Task: estimate the SCAN+rVV10 result for Fr2KLuI6 (Fm-3m).
Answer: heat of formation -1.8 eV per atom